Simulation summary

Formula	Case	Functional	Remark	Mean ICOHP of the intact back bonds to Mo before the modification (surface O bonded to 1 H of the added atoms) [eV]	Mean ICOHP of the intact back bonds to Mo after the modification (surface O bonded to 1 H of the added atoms) [eV]
HBr/α-MoO3(010) adsorption system (7.0 molecules nm⁻², initially clean surface)	in-plane supercell area: 1.29 nm2	r²SCAN+rVV10	a rebuilt layer, which a real surface needn't reach; from a provisional projection; the slab may be too thin	-5.21	-5.30